Computed values

When an isolated pair of neutral Cl and Br atoms (lowest electronic state found) is calculated with scalar-relativistic r2SCAN, the relative energy E_rel of the second-lowest vs. the lowest electronic configuration found at 0.8 Å is 0.21 eV.
When an isolated pair of neutral He and Lu atoms (lowest electronic state found) is calculated with scalar-relativistic r2SCAN, the relative energy E_rel of the second-lowest vs. the lowest electronic configuration found at 2.4 Å is 0.17 eV, the relative energy E_rel of the second-lowest vs. the lowest electronic configuration found at 2.6 Å is 0.13 eV, the relative energy E_rel of the second-lowest vs. the lowest electronic configuration found at 2.8 Å is 0.09 eV, the relative energy E_rel of the second-lowest vs. the lowest electronic configuration found at 3 Å is 0.07 eV and the relative energy E_rel of the second-lowest vs. the lowest electronic configuration found at 3.25 Å is 0.04 eV.
When a two-atom system of uncharged P and Hg in free space (minimum-energy electronic state among those found) is calculated with scalar-relativistic r2SCAN, the relative energy E_rel of the second-lowest vs. the lowest electronic configuration found at 0.5 Å is 0.65 eV, the relative energy E_rel of the second-lowest vs. the lowest electronic configuration found at 0.6 Å is 0.53 eV, the relative energy E_rel of the second-lowest vs. the lowest electronic configuration found at 0.9 Å is 0.42 eV, the relative energy E_rel of the second-lowest vs. the lowest electronic configuration found at 1 Å is 0.90 eV, the relative energy E_rel of the second-lowest vs. the lowest electronic configuration found at 1.8 Å is 0.78 eV and the relative energy E_rel of the second-lowest vs. the lowest electronic configuration found at 2 Å is 0.28 eV.
We ran scalar-relativistic r2SCAN on an isolated pair of neutral Xe and Re atoms (lowest electronic state found) and found that its relative energy E_rel of the second-lowest vs. the lowest electronic configuration found at 2.6 Å is 0.61 eV, its relative energy E_rel of the second-lowest vs. the lowest electronic configuration found at 2.8 Å is 0.72 eV, its relative energy E_rel of the second-lowest vs. the lowest electronic configuration found at 3 Å is 0.83 eV and its relative energy E_rel of the second-lowest vs. the lowest electronic configuration found at 3.25 Å is 0.95 eV.
We ran scalar-relativistic r2SCAN on a two-atom system of uncharged Ni and Bi in free space (minimum-energy electronic state among those found) and found that its relative energy E_rel of the second-lowest vs. the lowest electronic configuration found at 1.4 Å is 0.88 eV, its relative energy E_rel of the second-lowest vs. the lowest electronic configuration found at 1.5 Å is 0.20 eV, its relative energy E_rel of the second-lowest vs. the lowest electronic configuration found at 1.6 Å is 0.24 eV, its relative energy E_rel of the second-lowest vs. the lowest electronic configuration found at 1.8 Å is 0.46 eV, its relative energy E_rel of the second-lowest vs. the lowest electronic configuration found at 2 Å is 0.06 eV and its relative energy E_rel of the second-lowest vs. the lowest electronic configuration found at 2.2 Å is 0.16 eV.
We ran scalar-relativistic r2SCAN on a two-atom system of uncharged N and Ru in free space (minimum-energy electronic state among those found) and found that its relative energy E_rel of the second-lowest vs. the lowest electronic configuration found at 0.15 Å is 0.32 eV, its relative energy E_rel of the second-lowest vs. the lowest electronic configuration found at 0.2 Å is 0.38 eV, its relative energy E_rel of the second-lowest vs. the lowest electronic configuration found at 0.25 Å is 0.46 eV, its relative energy E_rel of the second-lowest vs. the lowest electronic configuration found at 0.3 Å is 0.32 eV, its relative energy E_rel of the second-lowest vs. the lowest electronic configuration found at 0.35 Å is 0.08 eV and its relative energy E_rel of the second-lowest vs. the lowest electronic configuration found at 0.4 Å is 0.19 eV.
We ran scalar-relativistic r2SCAN on a two-atom system of uncharged Mn and Os in free space (minimum-energy electronic state among those found) and found that its relative energy E_rel of the second-lowest vs. the lowest electronic configuration found at 0.8 Å is 0.14 eV, its relative energy E_rel of the second-lowest vs. the lowest electronic configuration found at 0.9 Å is 0.47 eV, its relative energy E_rel of the second-lowest vs. the lowest electronic configuration found at 1 Å is 0.08 eV, its relative energy E_rel of the second-lowest vs. the lowest electronic configuration found at 1.1 Å is 0.02 eV, its relative energy E_rel of the second-lowest vs. the lowest electronic configuration found at 1.2 Å is 0.31 eV and its relative energy E_rel of the second-lowest vs. the lowest electronic configuration found at 1.3 Å is 0.58 eV.
We ran scalar-relativistic r2SCAN on a two-atom system of uncharged Rb and In in free space (minimum-energy electronic state among those found) and found that its relative energy E_rel of the second-lowest vs. the lowest electronic configuration found at 3 Å is 0.10 eV.
When an isolated pair of neutral Co and Mo atoms (lowest electronic state found) is calculated with scalar-relativistic r2SCAN, the relative energy E_rel of the second-lowest vs. the lowest electronic configuration found at 1.6 Å is 0.09 eV, the relative energy E_rel of the second-lowest vs. the lowest electronic configuration found at 1.8 Å is 0.10 eV and the relative energy E_rel of the second-lowest vs. the lowest electronic configuration found at 2 Å is 0.14 eV.
When a two-atom system of uncharged Zr and Rh in free space (minimum-energy electronic state among those found) is calculated with scalar-relativistic r2SCAN, the relative energy E_rel of the second-lowest vs. the lowest electronic configuration found at 0.7 Å is 0.54 eV, the relative energy E_rel of the second-lowest vs. the lowest electronic configuration found at 0.8 Å is 0.36 eV, the relative energy E_rel of the second-lowest vs. the lowest electronic configuration found at 0.9 Å is 0.37 eV, the relative energy E_rel of the second-lowest vs. the lowest electronic configuration found at 1 Å is 0.32 eV, the relative energy E_rel of the second-lowest vs. the lowest electronic configuration found at 1.1 Å is 0.24 eV and the relative energy E_rel of the second-lowest vs. the lowest electronic configuration found at 1.2 Å is 0.12 eV.
When a two-atom system of uncharged Cu and Ga in free space (minimum-energy electronic state among those found) is calculated with scalar-relativistic r2SCAN, the relative energy E_rel of the second-lowest vs. the lowest electronic configuration found at 0.3 Å is 0.30 eV, the relative energy E_rel of the second-lowest vs. the lowest electronic configuration found at 0.35 Å is 0.13 eV, the relative energy E_rel of the second-lowest vs. the lowest electronic configuration found at 0.4 Å is 0.55 eV, the relative energy E_rel of the second-lowest vs. the lowest electronic configuration found at 0.45 Å is 0.09 eV, the relative energy E_rel of the second-lowest vs. the lowest electronic configuration found at 0.5 Å is 0.41 eV and the relative energy E_rel of the second-lowest vs. the lowest electronic configuration found at 0.7 Å is 0.49 eV.
We ran scalar-relativistic r2SCAN on an isolated pair of neutral Be and Cd atoms (lowest electronic state found) and found that its relative energy E_rel of the second-lowest vs. the lowest electronic configuration found at 2.2 Å is 0.62 eV and its relative energy E_rel of the second-lowest vs. the lowest electronic configuration found at 2.4 Å is 0.92 eV.
We ran scalar-relativistic r2SCAN on a two-atom system of uncharged S and Nb in free space (minimum-energy electronic state among those found) and found that its relative energy E_rel of the second-lowest vs. the lowest electronic configuration found at 0.2 Å is 0.02 eV, its relative energy E_rel of the second-lowest vs. the lowest electronic configuration found at 0.25 Å is 0.23 eV, its relative energy E_rel of the second-lowest vs. the lowest electronic configuration found at 0.3 Å is 0.34 eV, its relative energy E_rel of the second-lowest vs. the lowest electronic configuration found at 0.35 Å is 0.30 eV, its relative energy E_rel of the second-lowest vs. the lowest electronic configuration found at 0.6 Å is 0.76 eV and its relative energy E_rel of the second-lowest vs. the lowest electronic configuration found at 0.7 Å is 0.27 eV.
We ran scalar-relativistic r2SCAN on an isolated pair of neutral Ag and Ba atoms (lowest electronic state found) and found that its relative energy E_rel of the second-lowest vs. the lowest electronic configuration found at 1.5 Å is 0.52 eV, its relative energy E_rel of the second-lowest vs. the lowest electronic configuration found at 1.6 Å is 0.40 eV, its relative energy E_rel of the second-lowest vs. the lowest electronic configuration found at 1.8 Å is 0.16 eV, its relative energy E_rel of the second-lowest vs. the lowest electronic configuration found at 2 Å is 0.06 eV, its relative energy E_rel of the second-lowest vs. the lowest electronic configuration found at 2.2 Å is 0.26 eV and its relative energy E_rel of the second-lowest vs. the lowest electronic configuration found at 2.4 Å is 0.42 eV.
When a two-atom system of uncharged Y and Sb in free space (minimum-energy electronic state among those found) is calculated with scalar-relativistic r2SCAN, the relative energy E_rel of the second-lowest vs. the lowest electronic configuration found at 0.8 Å is 0.82 eV, the relative energy E_rel of the second-lowest vs. the lowest electronic configuration found at 0.9 Å is 0.80 eV, the relative energy E_rel of the second-lowest vs. the lowest electronic configuration found at 1 Å is 0.78 eV, the relative energy E_rel of the second-lowest vs. the lowest electronic configuration found at 1.1 Å is 0.74 eV, the relative energy E_rel of the second-lowest vs. the lowest electronic configuration found at 1.2 Å is 0.67 eV and the relative energy E_rel of the second-lowest vs. the lowest electronic configuration found at 1.3 Å is 0.06 eV.
We ran scalar-relativistic r2SCAN on an isolated pair of neutral Al and Ge atoms (lowest electronic state found) and found that its relative energy E_rel of the second-lowest vs. the lowest electronic configuration found at 1.3 Å is 0.43 eV, its relative energy E_rel of the second-lowest vs. the lowest electronic configuration found at 1.4 Å is 0.80 eV, its relative energy E_rel of the second-lowest vs. the lowest electronic configuration found at 1.8 Å is 0.35 eV, its relative energy E_rel of the second-lowest vs. the lowest electronic configuration found at 2 Å is 0.28 eV and its relative energy E_rel of the second-lowest vs. the lowest electronic configuration found at 2.2 Å is 0.74 eV.
When a two-atom system of uncharged Mn and Ge in free space (minimum-energy electronic state among those found) is calculated with scalar-relativistic r2SCAN, the relative energy E_rel of the second-lowest vs. the lowest electronic configuration found at 2.2 Å is 0.67 eV.
When an isolated pair of neutral Cu and Sn atoms (lowest electronic state found) is calculated with scalar-relativistic r2SCAN, the relative energy E_rel of the second-lowest vs. the lowest electronic configuration found at 0.3 Å is 0.46 eV, the relative energy E_rel of the second-lowest vs. the lowest electronic configuration found at 0.8 Å is 0.05 eV, the relative energy E_rel of the second-lowest vs. the lowest electronic configuration found at 0.9 Å is 0.45 eV, the relative energy E_rel of the second-lowest vs. the lowest electronic configuration found at 1 Å is 0.35 eV, the relative energy E_rel of the second-lowest vs. the lowest electronic configuration found at 1.1 Å is 0.65 eV and the relative energy E_rel of the second-lowest vs. the lowest electronic configuration found at 1.4 Å is 0.63 eV.
When a two-atom system of uncharged Sr and Hg in free space (minimum-energy electronic state among those found) is calculated with scalar-relativistic r2SCAN, the relative energy E_rel of the second-lowest vs. the lowest electronic configuration found at 2.8 Å is 0.33 eV, the relative energy E_rel of the second-lowest vs. the lowest electronic configuration found at 3 Å is 0.55 eV, the relative energy E_rel of the second-lowest vs. the lowest electronic configuration found at 3.25 Å is 0.78 eV and the relative energy E_rel of the second-lowest vs. the lowest electronic configuration found at 3.5 Å is 0.97 eV.
We ran scalar-relativistic r2SCAN on a two-atom system of uncharged O and Si in free space (minimum-energy electronic state among those found) and found that its relative energy E_rel of the second-lowest vs. the lowest electronic configuration found at 0.1 Å is 0.03 eV, its relative energy E_rel of the second-lowest vs. the lowest electronic configuration found at 0.125 Å is 0.88 eV and its relative energy E_rel of the second-lowest vs. the lowest electronic configuration found at 0.8 Å is 0.20 eV.
When a two-atom system of uncharged Br and Re in free space (minimum-energy electronic state among those found) is calculated with scalar-relativistic r2SCAN, the relative energy E_rel of the second-lowest vs. the lowest electronic configuration found at 1 Å is 0.33 eV, the relative energy E_rel of the second-lowest vs. the lowest electronic configuration found at 1.1 Å is 0.18 eV, the relative energy E_rel of the second-lowest vs. the lowest electronic configuration found at 1.3 Å is 0.82 eV, the relative energy E_rel of the second-lowest vs. the lowest electronic configuration found at 1.4 Å is 0.22 eV, the relative energy E_rel of the second-lowest vs. the lowest electronic configuration found at 1.5 Å is 0.03 eV and the relative energy E_rel of the second-lowest vs. the lowest electronic configuration found at 1.6 Å is 0.13 eV.
When an isolated pair of neutral Mg and Ti atoms (lowest electronic state found) is calculated with scalar-relativistic r2SCAN, the relative energy E_rel of the second-lowest vs. the lowest electronic configuration found at 2.6 Å is 0.14 eV.
When a two-atom system of uncharged Na and Ni in free space (minimum-energy electronic state among those found) is calculated with scalar-relativistic r2SCAN, the relative energy E_rel of the second-lowest vs. the lowest electronic configuration found at 0.7 Å is 0.64 eV, the relative energy E_rel of the second-lowest vs. the lowest electronic configuration found at 0.8 Å is 0.32 eV, the relative energy E_rel of the second-lowest vs. the lowest electronic configuration found at 0.9 Å is 0.25 eV, the relative energy E_rel of the second-lowest vs. the lowest electronic configuration found at 1 Å is 0.64 eV, the relative energy E_rel of the second-lowest vs. the lowest electronic configuration found at 1.5 Å is 0.70 eV and the relative energy E_rel of the second-lowest vs. the lowest electronic configuration found at 1.6 Å is 0.32 eV.
We ran scalar-relativistic r2SCAN on an isolated pair of neutral O and Ti atoms (lowest electronic state found) and found that its relative energy E_rel of the second-lowest vs. the lowest electronic configuration found at 1.3 Å is 0.30 eV and its relative energy E_rel of the second-lowest vs. the lowest electronic configuration found at 1.4 Å is 0.35 eV.